When Al substituting for Ga in RhPtGa4 (P4/mmm) (1 in 16) is calculated with DFT (PBEsol), the energy of substitution is -0.41 eV.
When Se substituting for S (4-fold site) in TiVS3 (P21/m) (1 in 18) is calculated with hybrid DFT (HSE06) (remark: doubtful: it includes the strain energy of another functional's geometry), the energy of substitution is 0.50 eV.
We ran MS-PBEl on a neutral missing Sb atom (VSb) in Rb5AgSb2 (No. 166) (vs. pure elements, 32 atoms/cell) (remark: doubtful: it includes the strain energy of another functional's geometry) and found that its formation enthalpy is 3.12 eV.
When the LuCuZnAs2(11-20) surface (No. 156) (8.1 Å slab) is calculated with DFT (PBEsol), the surface formation energy is 0.92 J/m2.
We ran DFT (PBEsol) on Na substituting for Ta (6-fold site) in TaN (P-62m) (1 in 18) and found that its mean density of states in a window of roughly ±0.4 eV centred on EF is 0.172 states/eV per atom.
When the TmNi2P2(100) surface (No. 139) (3.8 Å slab) is calculated with PBEsol+U, the mean density of states in a window of roughly ±0.2 eV centred on EF is 0.302 states/eV per atom, the electron spin polarization in an energy window around EF is 0.86 % and the highest spin magnetic moment among all atomic sites is 1.008 μB.
We ran r2SCAN+SOC on the AgInSn3(100) surface (No. 12) (9.2 Å slab) (remark: doubtful) and found that its mean density of states in a window of roughly ±0.2 eV centred on EF is 0.384 states/eV per atom.
We ran hybrid DFT (HSE06) on the SrGeN2(110) surface (No. 122) (6.0 Å slab) and found that its computed electronic band gap is 2.69 eV.
When Bi3SeS3 (No. 11) is calculated with DFT (PBEsol) (remark: without LO-TO splitting), the highest phonon wavenumber at q = 0 (without LO–TO splitting) is 268 cm^-1.
When a neutral Li interstitial in LiH2SeI (Pmma) (40-atom cell, from the pure elements) is calculated with DFT (PBEsol), the formation enthalpy is -0.33 eV.
We ran DFT (r2SCAN) on Bi substituting for Te (next to 1 La, 3 Na and 2 Sb) in Na2LaSbTe4 (P2/m) (1 in 16) and found that its computed maximum gap around the Fermi energy is 0.877 eV and its computed energy separation between the highest filled and lowest empty states is 0.130 eV.
We ran vdW-DF on the neutral Os self-interstitial (Os_{i}) in NbOsSb (No. 216) (24-atom supercell) (remark: doubtful: the moment doesn't fit the electron count, so bands are partly filled on this k-mesh) and found that its total magnetization of the cell is 1.778 μB and its highest spin magnetic moment among all atomic sites is 0.236 μB.